Relaxed structures from a DFT study of an As dangling bond (backed by two Ga and one As) near the interface of Al2O3 on As-terminated GaAs(001)

They can include metastable forms and reference structures, such as a clean host or a free molecule. Learned potentials proposed many of the starting structures, and made any amorphous part.

A reaction's end (Al56As56Ga48H6NO78, net moment 1 μB), relaxed in HSE06:
245
Lattice="11.3358 0 0 0 11.3358 0 -0.0883 -0.3394 31.3893" pbc="T T T"
H 8.845 2.727 0.037
As 9.947 3.762 0.121
As 3.613 3.541 0.264
As 1.101 6.548 0.277
As 7.503 7.281 0.304
As 1.058 0.478 0.415
As 10.227 10.052 0.538
H 0.054 5.533 0.675
As 4.858 10.113 0.759
As 6.511 0.545 1.014
Ga 8.489 5.372 1.532
Ga 0.009 2.424 1.661
Ga 2.723 5.298 1.693
Ga 5.331 2.665 1.778
Ga 11.311 8.153 1.76
Ga 5.89 8.145 1.894
Ga 2.822 11.062 1.904
Ga 8.531 10.847 2.115
As 7.062 3.93 3.03
As 4.228 6.737 3.079
As 9.867 6.711 3.149
As 1.356 3.865 3.18
As 1.448 9.502 3.22
As 9.924 1.141 3.256
As 4.16 1.161 3.354
As 7.103 9.491 3.51
Ga 5.646 5.325 4.521
Ga 8.441 2.549 4.595
Ga 11.275 5.288 4.581
Ga 2.845 8.088 4.623
Ga 0.013 10.971 4.612
Ga 2.724 2.54 4.728
Ga 5.615 11.024 4.727
Ga 8.551 8.033 4.763
As 4.238 3.949 6.032
As 1.396 6.683 6.016
As 1.363 1.049 6.096
As 7.076 1.111 6.059
As 9.859 3.919 6.051
As 7.028 6.665 6.077
As 4.198 9.552 6.07
As 9.949 9.558 6.065
Ga 5.635 2.517 7.46
Ga 11.269 2.475 7.474
Ga 2.813 5.322 7.482
Ga 8.455 5.291 7.508
Ga 0.018 8.126 7.457
Ga 5.639 8.148 7.471
Ga 2.796 10.973 7.505
Ga 8.496 10.986 7.46
As 4.235 1.082 8.876
As 9.881 1.06 8.913
As 1.38 3.885 8.879
As 7.04 3.888 8.92
As 9.899 6.738 8.869
As 4.219 6.75 8.902
As 1.391 9.536 8.906
As 7.068 9.568 8.875
Ga 2.808 2.481 10.307
Ga 8.458 2.474 10.332
Ga 5.643 5.341 10.314
Ga 11.293 5.307 10.292
Ga 2.806 8.148 10.341
Ga 8.485 8.144 10.298
Ga 11.296 10.943 10.309
Ga 5.666 11.013 10.295
As 1.392 1.026 11.689
As 4.224 3.933 11.713
As 9.838 3.942 11.725
As 1.379 6.697 11.727
As 7.085 6.73 11.74
As 4.236 9.606 11.702
As 9.862 9.551 11.748
As 7.08 1.055 11.767
Ga 11.25 2.442 13.02
Ga 5.683 2.559 13.114
Ga 11.255 8.076 13.123
Ga 5.683 8.214 13.083
Ga 2.797 5.303 13.175
Ga 2.832 11.001 13.157
Ga 8.486 10.969 13.229
Ga 8.445 5.323 13.256
As 1.353 3.761 14.448
As 4.256 1.184 14.5
As 4.289 6.807 14.502
As 1.375 9.487 14.471
As 9.949 1.086 14.553
As 7.03 9.533 14.63
As 7.033 3.879 14.696
As 9.901 6.723 14.684
Ga 11.22 5.028 15.917
Ga 2.827 8.167 15.92
Ga 0.104 10.966 15.916
Ga 5.658 11.127 15.918
Ga 2.792 2.49 16
Ga 5.485 5.305 16.024
Ga 8.533 2.422 16.098
Ga 8.534 8.221 16.137
As 1.926 6.053 17.003
As 9.539 10.176 17.145
As 3.684 10.201 17.152
As 1.854 0.599 17.405
As 3.693 4.346 17.436
As 10.126 3.58 17.519
As 7.046 6.68 17.503
As 7.032 1.019 17.561
H 5.936 2.105 17.735
H 1.459 6.312 18.417
Al 8.696 5.207 18.585
Al 10.034 9.85 19.408
Al 4.238 10.261 19.496
O 9.739 6.117 19.675
Al 6.392 7.393 19.719
O 10.899 8.339 19.937
O 5.061 8.727 20.002
O 5.304 0.287 20.088
O 8.405 10.143 20.117
O 8.185 4.347 20.154
O 2.234 7.489 20.227
O 2.571 10.306 20.171
Al 7.271 0.14 20.269
O 2.735 1.989 20.268
Al 1.484 0.571 20.404
O 5.484 3.247 20.424
O 5.126 6.257 20.448
Al 1.189 9.073 20.384
O 0.063 10.654 20.409
O 8.26 1.611 20.558
Al 4.45 1.794 20.578
O 0.265 1.963 20.6
O 0.363 4.632 20.611
Al 3.941 7.551 20.697
Al 7.252 3.075 20.819
O 2.848 4.681 20.803
Al 1.556 5.907 20.78
O 7.745 7.755 20.777
Al 1.539 3.267 20.936
Al 9.894 4.765 20.905
Al 9.591 7.428 20.897
Al 4.597 4.697 21.13
Al 9.989 1.669 21.278
Al 7.875 9.254 21.839
O 9.697 3.278 22.053
O 9.749 6.066 22.149
O 9.606 8.909 22.125
O 7.206 10.934 22.107
O 1.062 9.048 22.155
O 1.781 0.625 22.274
O 4.422 1.691 22.348
O 3.771 7.724 22.429
Al 10.936 10.125 22.358
O 10.148 0.406 22.482
O 1.334 6.369 22.496
O 7.015 2.91 22.596
O 4.855 4.531 22.844
O 1.489 3.447 22.876
Al 3.41 0.394 23.011
Al 2.078 7.914 23.003
O 4.138 10.246 22.951
O 6.681 8.536 23.146
Al 4.94 8.817 23.259
Al 8.58 3.071 23.407
Al 5.456 2.607 23.452
Al 1.358 1.805 23.56
Al 7.521 0.239 23.736
Al 1.318 5.061 23.684
Al 9.548 5.946 23.868
O 8.654 1.556 24.214
O 11.203 10.32 24.16
O 8.504 4.528 24.345
O 6.045 0.944 24.406
O 8.773 7.4 24.433
Al 10.063 0.412 24.499
O 2.755 1.138 24.48
O 8.657 10.427 24.546
O -0.028 1.813 24.583
Al 4.603 5.065 24.572
O 11.104 5.374 24.624
O 2.762 5.609 24.569
O 2.066 8.477 24.656
Al 6.742 7.686 24.789
O 4.94 3.33 24.939
O 4.933 8.262 24.93
O 6.29 5.957 24.98
Al 9.138 8.9 25.303
Al 0.791 9.526 25.368
Al 7.506 4.932 25.799
Al 3.488 9.033 25.801
O 4.286 10.613 25.977
Al 5.652 0.385 26.056
Al 2.881 0.557 26.167
O 7.589 8.525 26.226
O 10.744 8.76 26.267
O 1.947 10.347 26.34
O 10.345 0.484 26.441
Al -0.014 1.973 26.369
Al 10.823 5.133 26.449
Al 2.733 6.051 26.353
O 4.156 5.066 26.46
O 8.995 5.628 26.598
Al 4.721 3.406 26.714
O 4.46 1.544 26.827
O 1.709 1.878 26.768
O 10.611 3.471 26.922
O 6.558 3.89 26.91
O 1.137 5.614 26.933
O 3.159 7.699 26.954
O 6.973 0.117 27.073
Al 7.745 8.318 27.933
Al 11.135 8.656 28.08
Al 10.382 0.247 28.202
O 3.619 3.192 28.367
Al 8.833 5.647 28.381
Al 1.814 2.412 28.492
O 7.387 6.684 28.462
O 10.55 5.475 28.628
O 9.442 8.418 28.585
O 0.247 10.304 28.635
Al 4.437 1.404 28.716
O 11.169 1.758 28.65
Al 6.756 3.691 28.679
O 1.039 7.593 28.671
Al 2.939 7.711 28.748
Al 6.987 -0.1 28.789
Al 10.57 3.52 28.907
O 8.459 4.015 28.901
Al 1.042 5.727 28.877
O 5.135 -0.238 29.035
O 8.925 -0.229 28.995
O 2.671 0.891 28.985
O 6.008 2.185 29.014
O 1.046 3.882 29.102
O 2.883 5.906 29.074
O 7.135 9.396 29.187
O 5.593 4.933 29.338
O 4.794 7.818 29.298
O 2.898 9.433 29.387
Al 3.874 4.493 29.609
Al 1.754 10.789 29.558
Al 6.061 6.607 29.726
Al 4.675 9.561 29.757
Al 8.843 9.542 29.934
H 6.768 1.5 30.434
N 7.166 0.588 30.681
H 8.152 0.748 30.864
